## gas-phase reaction Os(PF3)5 → Os(PF3)4 + PF3
a collision-limit estimate on ωB97M(2)//PBE0-D3(BJ) results
remark: not checked against measurements
log10 of an upper bound on the high-pressure rate constant in s⁻¹ (300 °C): -0.5
log10 of an upper bound on the high-pressure rate constant in s⁻¹ (400 °C): 2.5